First-principles data

- Sc₆SeS₄ in C2/m: r2SCAN B_0 93 GPa
- Ba₇SrCaSi₁₂O₁₅(CN₂)₆N₈ in P1: PBE0, of the electrons alone, at long wavelengths n 1.731, optical birefringence 0.162
- Na₃W₂O₇(100) in P2₁/c: r2SCAN+rVV10 surface formation energy 0.55 J m-2
- Sc₁₇CO₆N₁₀ in C2/m: r2SCAN shear modulus 155 GPa, modulus of elasticity 370 GPa
- AgCd₂GaPo₄ in Pmn2₁: r2SCAN formation energy from the elements -0.25 eV atom⁻¹
- LiNiRhSb(113) in P4/nmm, nonmagnetic calculation: PBEsol WF 4.11 eV
- silver indium telluride in Pna2₁: r2SCAN+rVV10 shear modulus 13 GPa, modulus of elasticity 36 GPa
- La₆MoO₁₂ in R3̄: derived from AMSET without the carriers' screening of phonons (r2SCAN's bands fitted to HSE06's, with spin-orbit coupling), and from the phonons' Boltzmann equation (r2SCAN) peak n-type ZT at 900 K with the lattice thermal conductivity scaled from 300 K 0.020
- CaPt₂Be₂(001) in I4/mmm: r2SCAN surface formation energy 1.18 J m-2
- NaTlGa₂Te₃ in C2/m, temperature: 300: r2SCAN+rVV10 r2SCAN-BTE phonon thermal conductivity at 300 K, maximised over all directions 0.80 W m⁻¹ K⁻¹, isotope-pure κ_ph at T = 300 K, averaged over directions (BTE, r2SCAN) 0.64 W m⁻¹ K⁻¹, four-phonon contribution to the total scattering rate of heat-carrying phonons at 300 K (BTE, r2SCAN) 16.8 %, phonon mean free path at which the normalized cumulative κ_L reaches 0.5 (BTE with r2SCAN, T = 300 K) 9.1 nm, BTE-calculated LTC along the a axis at 300 K using r2SCAN 0.67 W m⁻¹ K⁻¹, κ_L along b at 300 K (r2SCAN, phonon BTE) 0.57 W m⁻¹ K⁻¹
- ThNiSn in Pnma: Boltzmann equation in r2SCAN (remark: without scattering by electrons; metallic, and in good metals electrons carry most of the heat; the lattice part leaves out scattering by electrons, so may be too high) ratio of maximum to minimum directional lattice thermal conductivity at 300 K from the Boltzmann transport equation with the r2SCAN functional 1.49, lowest directional κ_L at 300 K (r2SCAN, phonon BTE) 1.20 W m⁻¹ K⁻¹, avg. lattice thermal conductivity (LTC) at 300 K with the r2SCAN meta-GGA 1.45 W m⁻¹ K⁻¹
- V(OH)F in R3m: HSE06 calculated smallest direct band-gap energy E_g,dir 3.27 eV
- CsCuO in Pnma, temperature: 600, bands: hse06, carriers: holes, doping: 19: strained cells' levels (r2SCAN, without spin-orbit coupling) valence-band deformation potential 2.2 eV
- Sc₂HfSe₄ in Cmmm: r2SCAN formation energy from the elements -1.77 eV atom⁻¹
- iron(III) tantalate in I4₁md: r2SCAN+U shear modulus 104 GPa, modulus of elasticity 271 GPa
- Ga₂Al₂Sb₃As in P4̄m2: r2SCAN, on the structure from r2SCANh ε_∞ (r2SCAN) 11.91
- Ga₄SnSb₃(211) in I4̄2m: r2SCAN surface formation energy 0.62 J m-2
- Li11Ni5Ge4O17F3 in P-1: r2SCAN calculated smallest direct band-gap energy E_g,dir 2.35 eV
- Cs₂AgVSe₄ in Ibam: r2SCAN+rVV10 density 4.84 g/cm3, ΔE vs. competing phases 38 meV per atom, energy of cohesion 3.57 eV atom⁻¹
- Sn₂Ge₃Te₅ in R3m, temperature: 600, bands: hse06, carriers: electrons, doping: 19: AMSET without the carriers' screening of phonons (r2SCAN's bands fitted to HSE06's, with spin-orbit coupling) polar optical phonon (POP) fraction of intrinsic electron scattering at 600 K 77 %, intrinsic electron–polar-phonon scattering rate at 600 K 35.7 per ps, electron conductivity σ_n at 600 K (10¹⁹ electrons/cm³, AMSET) 274 S/cm, Seebeck coefficient calculated with AMSET at 600 K and an electron concentration of 10¹⁹ cm⁻³ -321 uV/K
- KNaSb₂Se₂S₂(101̄) in P1: r2SCAN+rVV10 surface formation energy 0.26 J m-2
- CdZnSb2 in P212121: r2SCAN+rVV10 shear modulus 27 GPa, modulus of elasticity 68 GPa
- YAg₃S₂Cl₂ in R3̄m: r2SCAN with the gap of HSE06, with independent particles 193 nm k value of the film 1.46, n_film(193 nm) 2.44
- 2H-gallium arsenide: r2SCAN+rVV10 density 5.34 g/cm3, ΔE vs. competing phases 12 meV per atom, energy of cohesion 3.48 eV atom⁻¹ [experiment: GaAs (F-43m): density 5.32 g/cm³ (semi-insulating), cohesive energy 3.17 eV per atom (enthalpy of atomisation)]
- HgGa₂Si₆Se₂ in P3̄m1, carriers: electrons: HSE06 without spin-orbit coupling, over all directions conduction-band effective mass 0.34 m_0
- MnTaTe(110) in F4̄3m, nonmagnetic calculation: r2SCAN+rVV10 surface formation energy 2.16 J m-2
- Zn₃BeSe₄ in P4̄3m: r2SCAN+rVV10 shear modulus 35 GPa, modulus of elasticity 89 GPa
- Os₄GaSi₃ in P4/mmm: PBEsol density 14.74 g/cm3, ΔE vs. competing phases 37 meV per atom, DOS at the Fermi level 0.36 per eV per atom
- Na₂MgSiS₄ in I4̄2m: r2SCAN+rVV10 formation energy from the elements -1.28 eV atom⁻¹
- Mg3VO2N2 in R-3m: r2SCAN width of the transparency window above the lowest plasmon 0.29 eV, spectral bandwidth of optical hyperbolicity 0.13 eV, C* 13, CIE 1976 lightness (L*) 49, CIE a* 2, colour coordinate b* -13
- IrSbTe in P213, temperature: 900, bands: hse06, carriers: holes, doping: 19: perturbation theory (r2SCAN) high-frequency dielectric constant ε_∞ used in the AMSET calculation 17.8
- Ag2PdPtS4 in C2/m, temperature: 300: Boltzmann equation in PET-MAD, on a structure that the potential relaxed and DFT didn't coherence fraction κ_C/κ_L at 300 K (MLIP, BTE) 1.71 %, four-phonon scattering fraction for heat-carrying phonons at 300 K (BTE, MLIP) 18.9 %, phonon mean free path at 50% cumulative lattice thermal conductivity at 300 K (BTE, machine-learning potential) 27.4 nm, lattice thermal conductivity κ_a at 300 K (Boltzmann transport, ML potential) 7.73 W m⁻¹ K⁻¹, κ_L along b at 300 K (BTE, MLIP) 9.73 W m⁻¹ K⁻¹, κ_L,c(300 K) from MLIP + phonon BTE 4.59 W m⁻¹ K⁻¹